First-principles data

ScGa2AlO6 in R3; GGA-PBEsol; lattice constant a: 5.025 Å; cell parameter along the c axis: 13.60 Å
Sb2As2Se3Te3 in Cm, P substituting for Se (P_Se) (site 1 of 3), 1 out of 9; PBE+D3(BJ); lattice constant a: 6.888 Å; b: 4.011 Å; cell parameter along the c axis: 19.14 Å; ⟨d_NN⟩ (dopant site, 6-fold coordination): 2.752 Å; relative change in mean atomic volume: -1.452 %
cerium nickel borocarbide in I4/mmm; GGA-PBEsol; lattice constant a: 3.591 Å; cell parameter along the c axis: 10.13 Å; theoretical density: 7.406 g cm⁻³; average nearest-neighbor distance ⟨d_NN⟩: 1.863 Å; shortest interatomic contact: 1.497 Å; vs experiment: a = 3.638 Å (298 K)
indium nitride in F-43m, Ge substituting for N (Ge_N), 1 out of 16; r²SCAN; lattice constant a: 5.072 Å; ⟨d_NN⟩ (dopant site, 4-fold coordination): 2.499 Å; relative change in mean atomic volume: 4.060 %
NbW3S4Se4 in R3m; PBE+D3(BJ); lattice constant a: 6.532 Å; cell parameter along the c axis: 18.10 Å; theoretical density: 8.108 g cm⁻³; average nearest-neighbor distance ⟨d_NN⟩: 2.454 Å; average spacing between adjacent layers: 6.033 Å
boron nitride, Al substituting for B (Al_B) in a sheet, 1 out of 16; GGA-PBE; lattice constant a: 2.532 Å; vertical distance between the top and bottom atoms: 1.044 Å; ⟨d_NN⟩ (dopant site, 3-fold coordination): 1.736 Å; per-atom area change ΔA/A_0: 1.657 %
ScIn3O6 in R3; GGA-PBE; lattice constant a: 5.523 Å; cell parameter along the c axis: 14.71 Å
ordered Ge1.5Si1.5N4 in Pm; r²SCAN; lattice constant a: 7.811 Å; b: 2.993 Å; cell parameter along the c axis: 7.838 Å
Mg2Pb3SnS6 in P3m1, Sb substituting for S (site 2 of 6), 1 in 18; GGA-PBE; lattice constant a: 4.022 Å; cell parameter along the c axis: 20.45 Å; ⟨d_NN⟩ (dopant site, 6-fold coordination): 3.051 Å; relative change in mean atomic volume: 1.045 %
HfSSe in P3m1; PBE+D3(BJ); lattice constant a: 3.659 Å; cell parameter along the c axis: 23.67 Å
tetrapalladium sulfide in P-42_1c; GGA-PBE; lattice constant a: 5.183 Å; cell parameter along the c axis: 5.655 Å; theoretical density: 10.01 g cm⁻³; average nearest-neighbor distance ⟨d_NN⟩: 2.361 Å; shortest interatomic contact: 2.361 Å; vs experiment: a = 5.115, c = 5.59 Å (tetragonal, Pd4Se type), density 10.27 g/cm³ (single crystal, 298 K)
VMo2NbO8 in Pmmm, Bi substituting for Mo (Bi_Mo) (site 1 of 2), Bi doping level: 25%; GGA-PBEsol; lattice constant a: 3.052 Å; b: 6.735 Å; cell parameter along the c axis: 6.691 Å; ⟨d_NN⟩ (dopant site, 6-fold coordination): 2.255 Å